First-principles data

Formula	Space group	Method	Remark	Result
ScTi3V4W4B8C4	Amm2	DFT-r2SCAN	-	ρ 8.61 g/cm^3; energy relative to competing phases 39 meV atom⁻¹; E_coh 6.93 eV per atom; N(EF) 0.47 per eV per atom
monoclinic ZrTe3(001)/B3 AlSb(100) interface	-	r2SCAN+rVV10	this method failed a lab check: work of separation	interface separation energy 0.406 J m⁻²